DFT results

CsLiSe in P4/nmm, no. 129
functional: HSE06
calculated band gap: 3.35 eV